Formula, Symmetry, Case, Theory, Result
TiZrHf2O8, I-4, -, GGA-PBEsol, average high-frequency dielectric constant 5.574; polarization-averaged long-wavelength refractive index 2.361; n_e − n_o -0.139
Ga2Sc3N5, C2/m, -, PET-OMat-S (machine-learned potential), G_VRH 115.8 GPa; polycrystalline Young's modulus (Hill) 289.6 GPa; Hill-averaged Poisson ratio 0.251; polycrystalline longitudinal sound velocity 8.163 km/s; isotropic aggregate V_S 4.706 km/s; θ_D^el 700.8 K
InSc2N3, Pmmm, -, GGA-PBEsol, lattice constant a 3.209 Å; lattice parameter b 4.555 Å; lattice parameter c 9.589 Å; density 5.846 g/cc; average nearest-neighbor distance 2.251 Å; mean separation ⟨d⟩ between scandium and its 6 closest neighbors 2.259 Å
YTlS2, R-3m, "(11-20) surface, 4.0 Å thick", r²SCAN, theoretical VBM–CBM gap 2.90 eV
ε-InSe, P-6m2, "sheet, 2 layers", PBE+D3(BJ), IP 5.64 eV
FeNiB, -, "(010) film, about 8 Å thick ({100} on the underlying tetragonal axes), with Mn for the outermost Fe", GGA-PBEsol, average DOS within approximately ±0.2 eV of the Fermi level 0.676 states/eV per atom; spin polarisation of the electronic states near the Fermi level -37.37 %; largest single-site spin moment (m_max) 3.152 μB
InGaNAs, Pmm2, "Si substituting for As, under -2% of biaxial strain in the (100) plane (on the ordered crystal's own axes), 25% Si", GGA-PBE, average DOS within approximately ±0.4 eV of the Fermi level 0.180 states/eV per atom
Ga2TeS, P-6m2, "Zn substituting for Ga (next to 1 Ga and 3 Te), under +1.5% of biaxial strain in the (0001) plane (on the ordered crystal's own axes), 6.25% Zn", PBE+D3(BJ), lattice constant a 3.907 Å; mean dopant-site bond length (CN = 4) 2.559 Å; volumetric strain based on volume per atom -0.453 %